With r²SCAN+rVV10, we obtain for single Cs atom on S-deficient freestanding monolayer 1T-PtS2, with a closest pair of S atoms removed from the top and bottom surfaces (where it lands) a net atomic charge of Cs from Bader analysis of 0.88 e, a Hirshfeld magnetic moment of Cs of 0.01 μB, a total magnetisation of 1 μB and a nearest-neighbour Cs–Pt distance of 3.72 angstrom.